Simulation summary

| Compound | Symmetry | Functional | Result |
|---|---|---|---|
| NdAgP4O12 | No. 14 | r2SCAN | hole mass (along c) 33 m_e |
| NaBa4Am3O12 | No. 229 | r2SCAN | electron density of states mass 18 m_e; effective density of conduction states at 300 K 1.9e+21 per cm³; distance to the next conduction band of its spin 0.00 eV; hole mass 13 m_e; hole density of states mass 15 m_e; effective density of valence states at 300 K 1.5e+21 per cm³ |